DFT results

[PBEsol on r2SCAN geometries] Mo3Al in Pm-3n, No. 223, beryllium diffusion via vacancies, starting from Be on Mo's site and a vacancy of Mo, whose lowest pair has Be moved to Al's site (remark: the same calculation in r2SCAN missed its lab check; an upper bound): activation energy of diffusion at a fixed vacancy concentration = 2.10 eV
[r2SCAN molecular dynamics] bare bixbyite In2O3(111), recoil ejection of O from the surface, kick along the outward normal to the O atom, which has 4 O-In bonds to the surface and lies 1.36 Å below the highest atom, 1.78 nm² cell at 0 K, one trajectory after a recoil of 7.58 eV: rise of the O (at 5.68 fs) = 0.54 Å, rise of the O (at 11.63 fs) = 1.08 Å, rise of the O (at 17.13 fs) = 1.52 Å, rise of the O (at 25.12 fs) = 2.04 Å, rise of the O (at 35.67 fs) = 2.56 Å, rise of the O (at 48.65 fs) = 3.06 Å